Simulation summary

formula & symmetry & system & theory & result \\
\hline
In$_{2}$Ga$_{2}$P$_{3}$Sb & Cm, monoclinic & biaxial ε$_{∥}$ = -3%, (010) plane & DFT (PBEsol) & longest distance from In to its first shell of neighbours 2.679 Å; strain normal to the (010) plane 2.566 % \\
Co$_{2}$Ni$_{3}$ & C2/m, monoclinic & - & MS0 & net moment 1.16 μB per atom \\